| Formula | Space group | Case | Method | Local spin population from Voronoi analysis [electrons] |
|---|---|---|---|---|
| cubic yttria | - | defect pair of an interstitial hydrogen atom and zirconium substituting for yttrium, charge -1, spin 1/2, on the Y site with 6 O at a mean 2.28 Å, about C1 symmetry, nucleus: Y with 6 O at 2.25 to 2.36 Å, 3.78 Å from the atom with the most spin | DD-PBE0 on HSE06 geometries | 0.062 |
| 4H-SiC | P63mc | vanadium (V, which isn't a vacancy) on Si's site next to a vacancy of C, 4H polytype, charge +2, spin 1/2, on the hexagonal site of C and the quasi-cubic site of Si, about Cs symmetry, nucleus: Si with 3 C at 1.84 to 1.86 Å, 2.94 Å from the atom with the most spin | PBEsol on HSE06 geometries | 0.025 |